Simulation summary

Within harmonic transition-state theory on rev-vdW-DF2, the reaction HfH(NH2)CpCl2* → HfHCpCl2* + NH2* on Hf/N-terminated HfN(100) (remark: this method missed its lab check on barriers) is found to have a log10 k_fwd (s⁻¹) at 200 °C of 4.4, a log10 k_fwd (s⁻¹) at 300 °C of 5.8, a log10 k_fwd (s⁻¹) at 400 °C of 6.8 and a log10 of the reverse rate constant in s⁻¹ at 300 °C, per site at unit coverages of 7.7. the reaction HI* + O* → OH* + I* on Al-terminated D023-ZrAl3(110) was studied in harmonic transition-state theory on RPBE//rev-vdW-DF2 (remark: no saddle was found on the path), where its base-10 logarithm of the per-site forward rate constant in s⁻¹ at 200 °C and unit coverages equals 12.3, its base-10 logarithm of the per-site forward rate constant in s⁻¹ at 300 °C and unit coverages equals 12.5, its base-10 logarithm of the per-site forward rate constant in s⁻¹ at 400 °C and unit coverages equals 12.6 and its log10 of the reverse rate constant in s⁻¹ at 300 °C, per site at unit coverages equals 0.7. *MoBr4 + *H → *MoBr3 + *HBr on tetragonal MoSi2(112), Si-terminated, with 7.3 H/nm² preadsorbed (1.24 nm² cell) was studied in harmonic transition-state theory on rev-vdW-DF2 (remark: this method missed its lab check on clean surfaces' barriers; the surface itself rearranges; the layer rearranges into a higher form than its reference, and a lower one may exist; only an estimate, as no saddle converged; may be too fast, as any rise to the separated fragments isn't counted), where its base-10 logarithm of the per-site forward rate constant in s⁻¹ at 200 °C and unit coverages equals -5.9, its base-10 logarithm of the per-site forward rate constant in s⁻¹ at 300 °C and unit coverages equals -2.4 and its base-10 logarithm of the per-site forward rate constant in s⁻¹ at 400 °C and unit coverages equals 0.1. Within harmonic transition-state theory on r2SCAN+rVV10//rev-vdW-DF2, the dissociation of adsorbed H2O into OH* and H* on Ru(0001) carrying 0.6 p-cymene per nm² (1.59 nm² cell, cymene: p-cymene) (remark: the same calculation in rev-vdW-DF2 missed its lab check on clean surfaces' barriers) is found to have a log10 k_fwd (s⁻¹) at 200 °C of 7.1, a log10 k_fwd (s⁻¹) at 300 °C of 8.0, a log10 k_fwd (s⁻¹) at 400 °C of 8.7 and a log10 of the reverse rate constant in s⁻¹ at 300 °C, per site at unit coverages of 3.3. Within harmonic transition-state theory on optB88-vdW//rev-vdW-DF2, the reaction Ir(C2H4)2(acac)* → Ir(CH3C(O)CC(CH3)O)(C2H4)2* + H* on Ir(111) precovered with 7.4 O per nm² (1.61 nm² cell, acac: acetylacetonate) (remark: the same calculation in rev-vdW-DF2 missed its lab check on clean surfaces' barriers; may be too fast, as any rise to the separated fragments isn't counted) is found to have a log10 k_fwd (s⁻¹) at 200 °C of 0.1, a log10 k_fwd (s⁻¹) at 300 °C of 2.6, a log10 k_fwd (s⁻¹) at 400 °C of 4.3 and a log10 of the reactive sticking probability at 300 °C, assuming no blocking by the layer of -4.6. Within harmonic transition-state theory on rev-vdW-DF2, SiHI(ads) → SiI(ads) + H(ads) on Ti5Si3(0001) with mixed Si/Ti termination (remark: this method missed its lab check on barriers; the program warned about an electronic state) is found to have a log10 k_fwd (s⁻¹) at 200 °C of 4.3, a log10 k_fwd (s⁻¹) at 300 °C of 5.9, a log10 k_fwd (s⁻¹) at 400 °C of 7.0 and a log10 of the reverse rate constant in s⁻¹ at 300 °C, per site at unit coverages of 0.6. Within harmonic transition-state theory on r2SCAN+rVV10//rev-vdW-DF2, the reaction RhCl(PF3)2* → RhCl(PF3)* + PF3* on Rh(211) (remark: the same calculation in rev-vdW-DF2 missed its lab check on barriers; a bond is so stretched that an adsorbate may be little more than its pieces; it probably has a faster way to split; no saddle, as the path falls straight to the products; the slab's lower magnetic state isn't used) is found to have a log10 k_fwd (s⁻¹) at 200 °C of 11.2, a log10 k_fwd (s⁻¹) at 300 °C of 11.5 and a log10 k_fwd (s⁻¹) at 400 °C of 11.7. Within harmonic transition-state theory on r2SCAN+rVV10//rev-vdW-DF2, Al(CH3)3F* dissociation into Al(CH3)2F* and CH3* on the Al/Ru-terminated RuAl(110) surface (remark: the same calculation in rev-vdW-DF2 missed its lab check on barriers; a bond is so stretched that an adsorbate may be little more than its pieces; the slab's lower magnetic state isn't used) is found to have a log10 k_fwd (s⁻¹) at 200 °C of 11.8, a log10 k_fwd (s⁻¹) at 300 °C of 12.1 and a log10 k_fwd (s⁻¹) at 400 °C of 12.3. Within harmonic transition-state theory on r2SCAN+rVV10//rev-vdW-DF2, the reaction Si2H6* → SiH3SiH2* + H* on Si-terminated C54-TiSi2(111) precovered with 3.9 (Cp) per nm² (1.82 nm² cell) (remark: the same calculation in rev-vdW-DF2 missed its lab check on clean surfaces' barriers; the layer has a lower arrangement that the search missed; the saddle has no imaginary mode on a rigid slab; getting through the layer probably has a higher barrier) is found to have a log10 k_fwd (s⁻¹) at 200 °C of 3.4, a log10 k_fwd (s⁻¹) at 300 °C of 4.6, a log10 k_fwd (s⁻¹) at 400 °C of 5.4 and a log10 of the reactive sticking probability at 300 °C, assuming no blocking by the layer of -8.0. the reaction Ni(Me-amd)2* → Ni(Me-amd)* + Me-amd* on Al/Ni-terminated NiAl(110) precovered with 12.2 Al per nm² (1.64 nm² cell, Me-amd: N,N'-dimethylacetamidinate) was studied in harmonic transition-state theory on rev-vdW-DF2 (remark: this method missed its lab check on clean surfaces' barriers; the surface itself rearranges; an adsorbed state may be short-lived; the barrier may be far too high, as the top wasn't joined to the reactant; no saddle, as the path falls straight to the products; may be too fast, as any rise to the separated fragments isn't counted; further bonds break past the saddle), where its log10 k_fwd (s⁻¹) at 200 °C equals 3.1, its log10 k_fwd (s⁻¹) at 300 °C equals 4.4 and its log10 k_fwd (s⁻¹) at 400 °C equals 5.3. Within harmonic transition-state theory on r2SCAN+rVV10//rev-vdW-DF2, the elementary step Mo((CH3)3CN)2(N(CH3)2)2(ads) → Mo((CH3)3CN)2(CH3NCH2)(N(CH3)2)(ads) + H(ads) on CN-precovered Mo(110) (4.6 CN nm⁻²) (1.75 nm² cell) (remark: the same calculation in rev-vdW-DF2 missed its lab check on clean surfaces' barriers; the surface itself rearranges; the layer rearranges into a higher form than its reference, and a lower one may exist) is found to have a log10 k_fwd (s⁻¹) at 200 °C of 7.9, a log10 k_fwd (s⁻¹) at 300 °C of 8.9, a log10 k_fwd (s⁻¹) at 400 °C of 9.5 and a log10 of the reactive sticking probability at 300 °C, assuming no blocking by the layer of 0.0. the CH3CH(CH2)CH3* → CH3C(CH2)CH3* + H* step on a η2-CuAl(001) slab with Al/Cu termination, Miller indices referred to axes b < c < a was studied in harmonic transition-state theory on rev-vdW-DF2 (remark: this method missed its lab check on barriers; the barrier may be too low, as DFT didn't follow the whole path), where its log10 k_fwd (s⁻¹) at 200 °C equals 3.7, its log10 k_fwd (s⁻¹) at 300 °C equals 5.4, its log10 k_fwd (s⁻¹) at 400 °C equals 6.5 and its log10 of the reverse rate constant in s⁻¹ at 300 °C, per site at unit coverages equals 7.1.